DFT results

crystal & space group & case & functional & remark & result \\
\hline
single Al vacancy on CuAl(100) (C2/m structure, Al/Cu termination) & - & ideally cut slab, termination of lowest surface energy, bulk cell with β = 125° & PBEsol & the same calculation in r2SCAN missed its lab check on pure metals' adatoms; its lowest form is Al vacancy plus Cu vacancy plus Cu adatom; this ideal face wouldn't be stable in equilibrium & migration energy along [0$\bar{1}$0] 0.86 eV; activation energy for diffusion along [0$\bar{1}$0] (formation + migration), stoichiometric crystal at 300 °C 1.63 eV; energy barrier for migration parallel to [0$\bar{1}$0] from the lowest metastable minimum on the path 0.79 eV; E$_{TS}$ − E(unreconstructed defect) for migration along [0$\bar{1}$0] 0.48 eV; energy barrier to migration at right angles to [0$\bar{1}$0] 1.88 eV; total activation energy of diffusion (E$_{form}$ + E$_{mig}$), direction perpendicular to [0$\bar{1}$0], stoichiometric crystal at 300 °C 2.65 eV \\
bixbyite In$_2$O$_3$ & - & Fe$_{\mathrm{i}}$ diffusion, path: the lowest for long-range travel, charge +3 & r2SCAN & not checked against measurements & migration barrier E$_m$ 1.04 eV; migration volume (positive if pressure raises the barrier) 6.2 Å³ \\
the Ru vacancy on Ru/Si-terminated CsCl-type RuSi(211) & - & ideal cut & r2SCAN & this method missed its lab check on pure metals' adatoms; a lower path may exist; may include the magnetism of the slab's underside; uses lower magnetic states in which it wasn't relaxed; this ideal face wouldn't be stable in equilibrium & energy barrier to migration at right angles to [01$\bar{1}$] 3.23 eV \\
monoclinic Ga$_2$O$_3$ & - & Pt$_{\mathrm{i}}$ diffusion, path: the lowest for long-range travel along one line, charge 0 & HSE06 & not checked against measurements & migration barrier E$_m$ 0.89 eV; migration volume (positive if pressure raises the barrier) 2.4 Å³; rate of change of the diffusion barrier with equibiaxial tensile strain in the (001) plane -45 meV/%; change in migration barrier per unit tensile strain, uniaxial stress along [100] -11 meV/% \\
cubic WN & Pm$\bar{3}$m, cubic & Ni$_{\mathrm{i}}$ diffusion & RPBE on r2SCAN geometries & not checked against measurements; a lower path may be missing & barrier to long-range 3D migration 5.20 eV; dissolution energy of Ni at the rate-limiting saddle point (reference: bulk nickel) 7.00 eV \\
TiSi2 & Fddd & Ru migration by the vacancy mechanism, on Ti's site, paired with a vacancy of Ti, axes a < b < c & r2SCAN & not checked against measurements; an upper bound; activation energies built on it missed their lab check & migration energy along [011] 4.27 eV; upper limit on the migration energy for diffusion in all three dimensions 4.58 eV; peak energy of the highest impurity–vacancy exchange step, measured from the most strongly bound impurity–vacancy pair 4.11 eV \\
diffusion of the interstitial H along the Σ5 (310)[001] symmetric tilt grain boundary in diamond-cubic Si & - & charge state of the defect: -1 & DD-PBE0 & not checked against measurements; no finite-size charge correction & migration energy along [001] 0.49 eV; migration energy along [1$\bar{3}$0] 0.90 eV; lowest-direction migration energy relative to bulk 0.07 eV \\
diffusion of the pair of substitutional Cu and a vacancy on N sites along the Σ3 (112)[1-10] symmetric tilt grain boundary in rock-salt TiN & - & - & RPBE & not checked against measurements & migration energy along [1$\bar{1}$0] 2.42 eV \\
tetragonal Al$_3$Ti & I4/mmm, tetragonal & vacancy-assisted Pt migration, substitutional on the Al site, paired with V_Al & r2SCAN & not checked against measurements; an upper bound; activation energies built on it missed their lab check & migration barrier within the (001) plane 1.62 eV; upper limit on the migration energy for diffusion in all three dimensions 2.04 eV; peak energy of the highest impurity–vacancy exchange step, measured from the most strongly bound impurity–vacancy pair 1.60 eV \\
Y vacancy on the Y-terminated (010) surface of CrB-type YSi & - & most stable bulk-truncated termination & r2SCAN & this method missed its lab check on pure metals' adatoms; uses lower magnetic states in which it wasn't relaxed; this ideal face wouldn't be stable in equilibrium & migration energy along [001] 2.64 eV; activation energy for diffusion along [001] (formation + migration), stoichiometric crystal at 300 °C 3.24 eV; energy barrier to migration at right angles to [001] 2.71 eV; total activation energy of diffusion (E$_{form}$ + E$_{mig}$), direction perpendicular to [001], stoichiometric crystal at 300 °C 3.31 eV \\
adsorbed Nb atom on the Si termination of C40 NbSi$_2$(10$\bar{1}$0) & - & outermost atoms shifted to the lowest-energy configuration found without enlarging the as-cut cell & PBEsol & the same calculation in r2SCAN missed its lab check on pure metals' adatoms; its lowest form is Nb on Si's site plus Si adatom; a lower path may exist & energy barrier to migration at right angles to [010] 2.00 eV; total activation energy of diffusion (E$_{form}$ + E$_{mig}$), direction perpendicular to [010], stoichiometric crystal at 300 °C 3.34 eV; TS energy across [010] relative to the unreconstructed defect 1.58 eV \\
monoclinic HfO2 & P21/c & As migration by the interstitial mechanism, path: the lowest for long-range travel along one line, charge +3 & PBEsol & not checked against measurements & migration barrier E$_m$ 3.03 eV; migration volume (positive if pressure raises the barrier) 4.2 Å³; rate of change of the diffusion barrier with equibiaxial tensile strain in the (001) plane -43 meV/%; change in migration barrier per unit tensile strain, uniaxial stress along [100] 6 meV/% \\
4H-SiC & - & H$_{\mathrm{i}}$ diffusion, path: the lowest for long-range travel within one plane, charge -1 & HSE06 & not checked against measurements & migration barrier E$_m$ 2.53 eV \\
cubic TiC & Fm$\bar{3}$m, cubic & Ag$_{\mathrm{i}}$ diffusion & optB86b-vdW on r2SCAN geometries & not checked against measurements & barrier to long-range 3D migration 3.90 eV; dissolution energy of Ag at the rate-limiting saddle point (reference: bulk silver) 11.55 eV; relative energy of the true interstitial configuration, referenced to the most stable configuration with the atom on a host site 3.32 eV; direct interstitial hopping barrier (no intermediate substitutional configuration) 0.83 eV \\
tetragonal Mo$_5$Si$_3$ & I4/mcm, tetragonal & Mo$_{\mathrm{i}}$ & r2SCAN & this method missed its lab check on diffusion in compounds; its lowest form is Mo on Si's site plus Si interstitial & migration barrier perpendicular to the c axis 1.29 eV; activation energy for diffusion in the basal plane (formation + migration), stoichiometric crystal at 300 °C 6.88 eV; activated-state energy for defect transport parallel to the basal plane, measured from the unreconstructed structure 0.72 eV; migration energy E$_m$ (∥ c) 1.48 eV; defect formation energy plus migration barrier along the c axis, stoichiometric crystal at 300 °C 7.08 eV; migration barrier along the c axis relative to the lowest metastable state on the path 0.91 eV \\
ZB GaAs & - & Li$_{\mathrm{i}}$ diffusion, path: the lowest for long-range travel, charge +1 & HSE06 & - & migration barrier E$_m$ 0.52 eV \\
fluorite-type CoSi2 & Fm-3m & P migration by the vacancy mechanism, path: the lowest for long-range travel, on Si's site, paired with a vacancy of Si & r2SCAN & not checked against measurements & migration barrier E$_m$ 2.30 eV; migration volume (positive if pressure raises the barrier) 3.4 Å³; strain derivative of the migration barrier for biaxial strain in the (001) plane (tensile positive), minimum over orientations -213 meV/%; dE_m/dε for in-plane biaxial strain, (001) plane (ε > 0 in tension, max. over orientations) 57 meV/%; minimum strain derivative of the migration barrier over orientations, uniaxial stress along [100] (tensile strain positive) -67 meV/%; (∂E$_m$/∂ε)_max over orientations, uniaxial stress along [100], tension positive 102 meV/% \\
Zr2Si & I4/mcm & Si on Zr's site paired with one Zr vacancy & r2SCAN & this method missed its lab check on diffusion in compounds; its lowest form is Si vacancy plus 2 × Si on Zr's site; a lower path may exist; uses lower magnetic states in which it wasn't relaxed & migration barrier perpendicular to the c axis 2.12 eV; activation energy for diffusion in the basal plane (formation + migration), stoichiometric crystal at 300 °C 7.83 eV; diffusion barrier within the basal plane with the lowest metastable state along the pathway as the energy zero 2.01 eV; migration energy E$_m$ (∥ c) 1.59 eV; defect formation energy plus migration barrier along the c axis, stoichiometric crystal at 300 °C 7.30 eV; migration barrier along the c axis relative to the lowest metastable state on the path 1.48 eV \\
tetragonal NbAl$_3$ & I4/mmm, tetragonal & Nb_Al-V_Al pair, TiAl3 prototype, Pearson symbol tI8 & r2SCAN & this method missed its lab check on diffusion in compounds; uses lower magnetic states in which it wasn't relaxed & migration barrier perpendicular to the c axis 1.48 eV; activation energy for diffusion in the basal plane (formation + migration), stoichiometric crystal at 300 °C 5.04 eV; diffusion barrier within the basal plane with the lowest metastable state along the pathway as the energy zero 0.70 eV; migration energy E$_m$ (∥ c) 1.72 eV; defect formation energy plus migration barrier along the c axis, stoichiometric crystal at 300 °C 5.27 eV \\
corundum (Al$_2$O$_3$) & - & Zn$_{\mathrm{i}}$ diffusion, path: the lowest for long-range travel, charge +2 & r2SCAN & not checked against measurements & migration barrier E$_m$ 2.32 eV \\
silicon adatom on the silicon-terminated (10$\bar{1}$2) face of C40-phase VSi$_2$ & - & most stable bulk-truncated termination & PBEsol & the same calculation in r2SCAN missed its lab check on pure metals' adatoms; uses lower magnetic states in which it wasn't relaxed; this ideal face wouldn't be stable in equilibrium & migration energy along [010] 0.81 eV; energy barrier for migration parallel to [010] from the lowest metastable minimum on the path 0.64 eV \\
diffusion of the Al self-interstitial in bulk NiAl & - & - & rev-vdW-DF2 & the same calculation in r2SCAN missed its lab check; the defect's lowest form includes an antisite, and might come apart & migration activation energy 0.29 eV \\
argutite (GeO$_2$) & - & Si$_{\mathrm{i}}$ diffusion, path: the lowest for long-range travel along one line, charge +4 & HSE06 & not checked against measurements & migration barrier E$_m$ 0.79 eV; migration volume (positive if pressure raises the barrier) -0.7 Å³; rate of change of the diffusion barrier with equibiaxial tensile strain in the (001) plane 24 meV/%; change in migration barrier per unit tensile strain, uniaxial stress along [100] 7 meV/% \\
tetragonal Mo$_2$N & I4$_1$/amd, tetragonal & Cu$_{\mathrm{i}}$ diffusion & RPBE on r2SCAN geometries & not checked against measurements; the host's order may not be its lowest; the perfect host can distort, which makes this less sure; the ideal crystal is unstable in this method; a lower, rearranged form of the interstitial may be missing & barrier to long-range 3D migration 2.29 eV; dissolution energy of Cu at the rate-limiting saddle point (reference: bulk copper) 5.05 eV \\
Si vacancy on the Si-terminated (100) surface of MnP-type PdSi & - & unreconstructed surface & r2SCAN & this method missed its lab check on pure metals' adatoms; another, rearranged cut of this plane is lower; this ideal face wouldn't be stable in equilibrium & migration energy along [010] 0.56 eV; energy barrier for migration parallel to [010] from the lowest metastable minimum on the path 0.43 eV \\
hexagonal NbN & P$\bar{6}$m2, hexagonal & Ru$_{\mathrm{i}}$ diffusion & HSE06 on r2SCAN geometries & not checked against measurements; a hybrid on so coarse a k-mesh is unreliable in a metal & migration barrier within the (001) plane 2.01 eV \\
Hf adatom on the mixed Al/Hf-terminated HfAl(111) surface (CrB structure) & - & most stable bulk-truncated termination & PBEsol & the same calculation in r2SCAN missed its lab check on pure metals' adatoms; its lowest form is Hf on Al's site plus Al adatom; a lower path may exist & energy barrier to migration at right angles to [10$\bar{1}$] 1.68 eV; total activation energy of diffusion (E$_{form}$ + E$_{mig}$), direction perpendicular to [10$\bar{1}$], stoichiometric crystal at 300 °C 2.81 eV; transition-state energy above the lowest-lying metastable state on the migration path across [10$\bar{1}$] 1.38 eV; TS energy across [10$\bar{1}$] relative to the unreconstructed defect 1.37 eV \\
Ta2N & P-31m & Si migration by the vacancy mechanism, on Ta's site, paired with a vacancy of Ta & r2SCAN & not checked against measurements; activation energies built on it missed their lab check & barrier to long-range 3D migration 3.63 eV; peak energy of the highest impurity–vacancy exchange step, measured from the most strongly bound impurity–vacancy pair 3.63 eV \\
Ta & Im-3m & Sn migration by the vacancy mechanism, path: the lowest for long-range travel, on Ta's site, paired with a vacancy of Ta & RPBE & - & migration barrier E$_m$ 0.94 eV \\